Calculated properties

Compound	Symmetry	Functional	Result	measured
cation-ordered orthorhombic zinc titanium nitride	-	DFT (r2SCAN)	mass per unit volume 4.90 g/cc; energy above the convex hull of competing phases -57 meV per atom; E_coh 5.00 eV atom⁻¹	-
Fe2Pd	I4/mmm	DFT (r2SCAN)	mass per unit volume 9.15 g/cc; energy above the convex hull of competing phases 37 meV per atom; E_coh 4.52 eV atom⁻¹; D(EF) 0.82 per eV per atom	-
SrTi2SnO6	R3m, #160	DFT (r2SCAN)	mass per unit volume 5.37 g/cc; energy above the convex hull of competing phases 67 meV per atom; E_coh 6.09 eV atom⁻¹	-
YTa3S6	P6_322, #182	r²SCAN+rVV10	mass per unit volume 6.92 g/cc; energy above the convex hull of competing phases -60 meV per atom; E_coh 6.38 eV atom⁻¹	-
Fe3Cr3W8N16	R-3m, #166	DFT (r2SCAN)	mass per unit volume 11.06 g/cc; energy above the convex hull of competing phases -8 meV per atom; E_coh 6.06 eV atom⁻¹; D(EF) 0.14 per eV per atom	-
HgTiO3	R-3c	r²SCAN+rVV10	mass per unit volume 8.70 g/cc; energy above the convex hull of competing phases 51 meV per atom; E_coh 5.00 eV atom⁻¹	-
defect chalcopyrite CdAl2Te4	-	r²SCAN+rVV10	mass per unit volume 4.97 g/cc; energy above the convex hull of competing phases -25 meV per atom; E_coh 3.24 eV atom⁻¹	density 5.1 g/cm³ (defect chalcopyrite (uncertain))
HfCl2	P63/mmc	r²SCAN+rVV10	mass per unit volume 6.66 g/cc; energy above the convex hull of competing phases 15 meV per atom; E_coh 4.97 eV atom⁻¹	-
PrCu2Al3	P6/mmm	DFT (r2SCAN)	mass per unit volume 5.60 g/cc; energy above the convex hull of competing phases -20 meV per atom; D(EF) 0.28 per eV per atom	-
CaMgZn2O4	Cmc21	DFT (r2SCAN)	mass per unit volume 4.13 g/cc; energy above the convex hull of competing phases 91 meV per atom; E_coh 4.54 eV atom⁻¹	-
In4S5	I4/m, #87	r²SCAN+rVV10	mass per unit volume 5.19 g/cc; energy above the convex hull of competing phases 75 meV per atom; E_coh 3.55 eV atom⁻¹; D(EF) 0.19 per eV per atom	-
Ba4Y3AgAl4O15	P6_3mc, #186	DFT (r2SCAN)	mass per unit volume 5.66 g/cc; energy above the convex hull of competing phases 72 meV per atom; E_coh 6.15 eV atom⁻¹	-
TaNiGa	F-43m, #216	DFT (r2SCAN)	mass per unit volume 11.10 g/cc; E_coh 5.55 eV atom⁻¹	-
Zr2WO6	P4_2/nmc, #137	r²SCAN+U	mass per unit volume 7.93 g/cc; energy above the convex hull of competing phases 63 meV per atom	-
Ta2CoNi4	C2/m, #12	DFT (PBEsol)	mass per unit volume 12.78 g/cc; energy above the convex hull of competing phases 32 meV per atom; D(EF) 0.45 per eV per atom	-
Na11Ca2Sc2As3	P-3m1, #164	DFT (r2SCAN)	mass per unit volume 1.72 g/cc; energy above the convex hull of competing phases 55 meV per atom; E_coh 2.31 eV atom⁻¹; D(EF) 0.39 per eV per atom	-
Th2Pt4InSn	P-3m1, #164	DFT (r2SCAN)	mass per unit volume 14.23 g/cc; energy above the convex hull of competing phases 34 meV per atom; E_coh 6.10 eV atom⁻¹; D(EF) 0.47 per eV per atom	-
Nd4Zn12PbSnGe4	Pm, #6	DFT (r2SCAN)	mass per unit volume 7.61 g/cc; energy above the convex hull of competing phases 60 meV per atom; D(EF) 0.16 per eV per atom	-
LaGaN2	Pbca, #61	DFT (r2SCAN)	mass per unit volume 6.67 g/cc; E_coh 5.04 eV atom⁻¹	-
ilmenite-type NiMnO3	R-3, #148	r²SCAN+U	mass per unit volume 5.67 g/cc	-
OsIr	Pmma, #51	DFT (r2SCAN)	mass per unit volume 22.52 g/cc; E_coh 7.60 eV atom⁻¹; D(EF) 0.77 per eV per atom	-
Li2NiO3	C2/m, #12	r²SCAN+U	mass per unit volume 4.24 g/cc; energy above the convex hull of competing phases -43 meV per atom	-
ScHf4C6	I4/mmm	DFT (r2SCAN)	mass per unit volume 10.12 g/cc; E_coh 7.59 eV atom⁻¹; D(EF) 0.208 per eV per atom	-
chalcopyrite MgSnP2	-	DFT (r2SCAN)	mass per unit volume 3.40 g/cc; energy above the convex hull of competing phases -10 meV per atom; E_coh 3.35 eV atom⁻¹	-
Ba2MoO5	P2_12_12_1, #19	DFT (r2SCAN)	mass per unit volume 6.06 g/cc; energy above the convex hull of competing phases -34 meV per atom; E_coh 5.81 eV atom⁻¹	-
Al4Si3O12	C2/m, #12	DFT (r2SCAN)	mass per unit volume 3.81 g/cc; energy above the convex hull of competing phases 116 meV per atom; E_coh 6.35 eV atom⁻¹	-
manganic oxide	R-3, #148	r²SCAN+U	mass per unit volume 5.11 g/cc; energy above the convex hull of competing phases 29 meV per atom	Mn2O3 (phase not stated): density 4.8 g/cm³
scandium nickel borocarbide	Cmcm, #63	DFT (r2SCAN)	mass per unit volume 5.32 g/cc; energy above the convex hull of competing phases 121 meV per atom; E_coh 5.97 eV atom⁻¹; D(EF) 0.20 per eV per atom	-
KNbSe2	P6_3/mmc, #194	r²SCAN+rVV10	mass per unit volume 5.33 g/cc; energy above the convex hull of competing phases 7 meV per atom; E_coh 4.47 eV atom⁻¹	-
K2GeTe4	Pnma	DFT (r2SCAN)	mass per unit volume 4.28 g/cc; energy above the convex hull of competing phases 15 meV per atom; E_coh 2.75 eV atom⁻¹	K2GeTe4 (monoclinic): density 4.23 g/cm³ (directly measured)
SrLa3Sb4Te4	P4mm, #99	r²SCAN+rVV10	mass per unit volume 6.62 g/cc; energy above the convex hull of competing phases 88 meV per atom; E_coh 4.36 eV atom⁻¹; D(EF) 0.52 per eV per atom	-
Ra8Hg4Sn3Bi	Pm-3m, #221	DFT (PBEsol)	mass per unit volume 8.54 g/cc; D(EF) 0.39 per eV per atom	-